First-principles data

* a-In–Ga–Zn–O with cation ratio In:Ga:Zn = 1:4:1, O atom (neighbours Ga at 1.89 Å (which has 4 O), Ga at 1.98 Å (4 O), Ga at 1.98 Å (4 O), In at 2.57 Å (5 O); 2.51 Å from the defect) at an O vacancy (charge +2; the missing O was bonded to 2 In and 1 Ga; nearest metals Ga at 2.2 Å, In at 2.5 Å, In at 2.6 Å, Ga at 3.1 Å and In at 3.4 Å), 1 eV broadening, energy scale calibrated to ZnO's measured peak: LAK with a full core hole on r2SCAN geometries (remark: not checked against measurements; a learned potential made the glass) oxygen K-edge photoabsorption cross section at peak 1 of 2 1.29 Mb, peak absorption cross section at the oxygen K edge (2nd peak out of 2) 1.10 Mb